Q: What does r2SCAN meta-GGA give for monoclinic Er2Si4CN6 in No. 14?
A: The formation energy per atom is -1.43 eV/atom.

Q: What does DD-RSH-CAM with spin-orbit coupling give for rhombohedral Mg4Se3S in No. 160?
A: The computed energy by which the lowest direct gap exceeds the band gap with the DD-RSH-CAM functional is 0.00 eV.

Q: What does r2SCAN meta-GGA give for a (114)-oriented surface of tetragonal calcium palladium arsenide (Ca2Pd4As3) in No. 119?
A: The E_surf is 0.87 J/m².

Task: estimate the G0W0@r2SCAN result for tetragonal strontium tantalum oxide (Sr3Ta5O15) in No. 127.
Answer: Fermi-level band narrowing in r2SCAN-based single-shot GW -4 %, G0W0 occupied bandwidth (r2SCAN starting point) 0.47 eV and quasiparticle residue ZF at the Fermi surface in G₀W₀ starting from r2SCAN 0.626